{"formula": "bare Cu(111)", "case": "reaction MoOCl4 → MoOCl3* + Cl*, 0.88 nm² cell", "xc": "RPBE//r2SCAN+rVV10", "remark": "not checked against measurements", "energy of the adsorbed products relative to the separated reactants [eV]": -0.39}
{"formula": "the reaction Ru(EtCp)(dmpd)* + O* → Ru(CH3C(CH)CHC(CH2)CH3)(EtCp)* + OH* on Ru(0001)", "case": "dmpd: 2,4-dimethylpentadienyl", "xc": "RPBE//rev-vdW-DF2", "remark": "this method puts whole depositions too far uphill; an adsorbed state has a lower form, perhaps behind a barrier", "reaction energy E_rxn, non-interacting separate adsorbates [eV]": -1.31}
{"formula": "RuCl(CO)* ⟶ Ru(CO)* + Cl* dissociation on the mixed Ru/Si-terminated (110) facet of RuSi (CsCl type)", "xc": "rev-vdW-DF2", "remark": "this method puts whole depositions too far uphill", "reaction energy E_rxn, non-interacting separate adsorbates [eV]": 0.81}
{"formula": "surface reaction N(CH3)2(ads) → CH3NCH2(ads) + H(ads) on the Mo/N-terminated (001) plane of β-Mo2N", "xc": "r2SCAN+rVV10//rev-vdW-DF2", "remark": "not checked against measurements", "reaction energy E_rxn, non-interacting separate adsorbates [eV]": -0.59}
{"formula": "Re(0001) + 1.0 F nm⁻² (terrace)", "case": "etch step *ReF4 + *F → ReF5(g) (the Re is an adatom, and takes F from the terrace), 1.05 nm² cell", "xc": "rev-vdW-DF2//r2SCAN+rVV10", "remark": "not checked against measurements; the open-shell product is less sure", "reaction energy including product desorption [eV]": 3.72, "E_des(product) [eV]": 3.16, "energy cost of releasing the gaseous product from its lowest adsorbed form found [eV]": 3.48}
{"formula": "Si0.5Ge0.5(100)-(2×1), with one Cl on each dimer atom", "case": "reaction Cl* + B2H6 → H* + B2H5Cl, 1.22 nm² cell", "xc": "r2SCAN+rVV10", "remark": "not checked against measurements; one random arrangement of the alloy", "energy of the adsorbed products relative to the separated reactants [eV]": 0.18, "reaction energy from the separated reactants to the separated products [eV]": 0.26, "energy of desorption of the volatile product [eV]": 0.08}
{"formula": "clean (110) surface of molybdenum", "case": "reaction MoO2Br2 → MoO2Br* + Br* at a full inhibitor layer of acetylacetone (enol) (bound by Hacac → C5H7O2* + ½ H2; 3.3 per nm²), 1.54 nm² cell", "xc": "r2SCAN+rVV10", "remark": "not checked against measurements; the inhibitors move aside, over an unknown barrier", "energy of the adsorbed products relative to the separated reactants [eV]": -1.51}
{"formula": "elementary step AlCl2* → AlCl* + Cl* at the Al/Co-terminated (110) surface of CoAl", "xc": "rev-vdW-DF2", "remark": "this method puts whole depositions too far uphill", "reaction energy E_rxn, non-interacting separate adsorbates [eV]": -0.33}
{"formula": "elementary step SiI2* → SiI* + I* at the Co/Si-terminated (100) surface of CoSi", "xc": "r2SCAN+rVV10//rev-vdW-DF2", "remark": "not checked against measurements; the slab's lower magnetic state isn't used", "reaction energy E_rxn, non-interacting separate adsorbates [eV]": 0.06}
{"formula": "elementary step CH3C(CH3)OH* + * → CH3C(CH2)OH* + H* on Ni(111)", "xc": "rev-vdW-DF2", "remark": "not checked against measurements", "reaction energy E_rxn, non-interacting separate adsorbates [eV]": -0.39}
{"formula": "amorphous Al2O3 surface bearing 7.2 OH groups per nm²", "case": "reaction HfCl4 → HfCl3* + Cl*, 1.11 nm² cell", "xc": "r2SCAN+rVV10", "remark": "not checked against measurements; one patch of a glass that a learned potential made; other bonds change too; the product is barely a minimum; the slab has a lower form", "energy of the adsorbed products relative to the separated reactants [eV]": -2.44}
{"formula": "elementary step Al(CH3)2F* + * → Al(CH3)2* + F* on W(110)", "xc": "r2SCAN+rVV10//rev-vdW-DF2", "remark": "this method puts whole depositions too far uphill; a bond is so stretched that an adsorbate may be little more than its pieces", "reaction energy E_rxn, non-interacting separate adsorbates [eV]": 0.65}
{"formula": "the reaction NiCp(NO)* → Ni(Cp)* + NO* on Ni-terminated δ-Ni2Si(100) (axes b < a < c)", "xc": "r2SCAN+rVV10//rev-vdW-DF2", "remark": "this method puts whole depositions too far uphill", "reaction energy E_rxn, non-interacting separate adsorbates [eV]": -0.01}
{"formula": "elementary step CH3CH2CH2C* + * → CH3CH2CHC* + H* on Ir(111)", "xc": "rev-vdW-DF2", "remark": "not checked against measurements", "reaction energy E_rxn, non-interacting separate adsorbates [eV]": -0.01}
{"formula": "reaction Ti(CH3CH(CH3)O)4(NH3)* → Ti(CH3CH(CH3)O)4* + NH3* on N/Ti-terminated TiN(100)", "xc": "r2SCAN+rVV10//rev-vdW-DF2", "remark": "this method puts whole depositions too far uphill", "reaction energy E_rxn, non-interacting separate adsorbates [eV]": -0.30}
{"formula": "SiBrI3(ads) → SiI3(ads) + Br(ads) on Si-terminated TaSi2(10-12)", "xc": "rev-vdW-DF2", "remark": "not checked against measurements", "reaction energy E_rxn, non-interacting separate adsorbates [eV]": -1.52}
{"formula": "otherwise clean Si(001)-2×1", "case": "reaction SiHCl2* → SiCl2* + H* (decomposition of an adsorbed fragment; the group's H moves to a surface Si atom that is three or more bonds from its site, and its Si atom bonds to a surface Si atom that is two bonds from its site) at the two atoms of one dimer (Si-SiHCl2 and Si-H), 2.36 nm² cell", "xc": "r2SCAN+rVV10", "remark": "not checked against measurements", "ΔE_rxn [eV]": -0.97}
{"formula": "OSG (SiCOH) with a Si-CH2-Si to Si-O-Si ratio of 1:3 (Si32C16O48H32 cell)", "case": "reaction Si-O + H2O → Si-OH + H-O of one molecule with one Si-O bond, lowest found in a search over such bonds", "xc": "rev-vdW-DF2 on r2SCAN+rVV10 geometries", "remark": "the same calculation in r2SCAN+rVV10 missed its lab check on reaction energies; the glass is a bond-switching model", "Δ_rE relative to the infinitely separated molecule and glass, negative if exoergic [eV]": -0.42}
{"formula": "the reaction SiI* → I* + Si* on Si-terminated CoSi2(111)", "xc": "r2SCAN+rVV10//rev-vdW-DF2", "remark": "not checked against measurements", "reaction energy E_rxn, non-interacting separate adsorbates [eV]": -0.01}
{"formula": "AlN(0001) with θ(NH2) = 0.75 and θ(NH3) = 0.25 per top-layer Al atom", "case": "reaction N-H* + Ru(EtCp)(dmpd) → N-Ru(dmpd)* + EtCpH (Ru(EtCp)(dmpd) = (2,4-dimethylpentadienyl)(ethylcyclopentadienyl)ruthenium), 1.00 nm² cell", "xc": "optB88-vdW//r2SCAN+rVV10", "remark": "not checked against measurements; the polar slab has an unscreened field", "energy of the adsorbed products relative to the separated reactants [eV]": 1.84, "reaction energy from the separated reactants to the separated products [eV]": 3.29, "E(separated products) − E(separated reactants), with the surface annealed [eV]": 0.44, "energy of desorption of the volatile product [eV]": 1.45}
{"formula": "elementary step CH3N* → CH2N* + H* at the Hf/N-terminated (100) surface of HfN", "xc": "r2SCAN+rVV10//rev-vdW-DF2", "remark": "not checked against measurements; the program warned about an electronic state", "reaction energy E_rxn, non-interacting separate adsorbates [eV]": 0.07}
{"formula": "the reaction SiClOCH(CH3)2* → SiOCH(CH3)2* + Cl* on Si-terminated C54-TiSi2(111)", "xc": "optB88-vdW//rev-vdW-DF2", "remark": "not checked against measurements", "reaction energy E_rxn, non-interacting separate adsorbates [eV]": 0.39}
{"formula": "amorphous TiO2 surface bearing 4.1 OH groups per nm²", "case": "reaction O-[C6H11]* + MoCl5 → O-MoCl4* + [C6H11]Cl at a full inhibitor layer of 3-hexyne (bound by hexyne + H* → C6H11*; 2.7 per nm²), 1.46 nm² cell", "xc": "optB88-vdW//r2SCAN+rVV10", "remark": "not checked against measurements; one patch of a glass that a learned potential made", "energy of the adsorbed products relative to the separated reactants [eV]": -1.64}
{"formula": "BSG dielectric containing four boron atoms per 15 silicon atoms (represented by Si30B8O72)", "case": "reaction B-O + NH3 → B-NH2 + H-O of one molecule with one B-O bond, at one 1.36 Å bond picked as typical, with the attacked B bonded to 3 O, and the leaving O to 1 B and 1 Si at an angle of 125° to the bond", "xc": "rev-vdW-DF2 on r2SCAN+rVV10 geometries", "remark": "the same calculation in r2SCAN+rVV10 missed its lab check on reaction energies; the glass is a bond-switching model", "Δ_rE relative to the infinitely separated molecule and glass, negative if exoergic [eV]": 0.14}